According to r2SCAN meta-GGA, Bi₂SrLi₂K₂ in R3̄m has a calculated Kane parameter Ep for the transition across the lowest direct bandgap of 4.52 eV. According to r2SCAN meta-GGA, Zn₄HgSr(213̄0) surface in P6̄m2 has a surface energy σ of 0.82 J m-2. At the r2SCAN meta-GGA level, Re₈WC in R3m shows a net spin moment of 0.00 μ_B/atom. At the r2SCAN meta-GGA level, GeTaS₃ in Pnma shows a D_calc of 5.27 g cm⁻³, an energy relative to the most stable decomposition products of 53 meV per atom, an energy of cohesion of 4.93 eV per atom and a N(EF) of 0.33 per eV per atom. At the Boltzmann equation in r2SCAN+U level, NiKCs₄O₄ in P2₁/c (temperature: 300) shows a r2SCAN+U BTE mode-averaged phonon linewidth normalized by frequency at 300 K of 6.62 % and a wave-like tunneling fraction of the lattice thermal conductivity at 300 K from the Boltzmann transport equation with r2SCAN+U of 52.25 %. At the r2SCAN meta-GGA level, Nb₈LiO₁₀ in I4₁/amd shows a cell volume per atom of 12.4 Å3/atom. According to r2SCAN meta-GGA, monoclinic NiP₂ has a formation energy from the elements of -0.42 eV per atom. Measurements on it find a formation enthalpy of -40 kcal/mol (298 K). At the r2SCAN+rVV10 level, tetragonal BaC₂ in I4/mmm shows a cell volume per atom of 22.8 Å3/atom. At the r2SCAN meta-GGA level, rhombohedral CeBaO₃ in R3̄c shows a net spin moment of 0.00 μ_B/atom. According to r2SCAN meta-GGA, SnZnN₂ in Pmc2₁ has a formation energy from the elements of -0.08 eV per atom. At the r2SCAN meta-GGA level, PtNiMg₂Ca₈ in P422 shows a calculated E_gap of 0.00 eV. According to r2SCAN meta-GGA, Zr₅Sc₄ in R3̄m has a maximum local moment m_max of 0.22 μB, a Js of 0.00 T, an absolute value of the spin polarization at EF of 0.00 % and a FM stabilisation energy against the most favourable competing order of -8 meV per magnetic atom.